{"compound": "bare Cu(111) slab", "system": "C atom (bonded to O and 3 C; one of 4 alike) of intact adsorbed Hf(OtBu)4, at a coverage of 0.67/nm²", "method": "r2SCAN+rVV10", "C–O bond length [Å]": 1.42, "shortest C-C bond distance [Å]": 1.52, "C-C bond length (max) [Å]": 1.53, "height z (z = 0 at the top heavy atom of the adsorbate-free surface) [Å]": 4.3}
{"compound": "(2×2)-O/Ru(0001) (0.25 ML, hcp hollow)", "system": "C atom (in C12H9Co2O6; bonded to O and Co, and to 3 Ru of the surface; one of 2 alike) of reacted dicobalt hexacarbonyl tert-butylacetylene (split into C12H9Co2O6 (on O and Ru) and H (on Ru)), at a coverage of 0.57/nm²", "method": "r2SCAN+rVV10", "remark": "other products may be lower", "C–O bond length [Å]": 1.24, "C–Co bond length [Å]": 1.89, "shortest adsorbate–surface C–Ru distance [Å]": 2.10, "d_max(C–Ru) to the surface [Å]": 2.27, "height z (z = 0 at the top heavy atom of the adsorbate-free surface) [Å]": 0.4}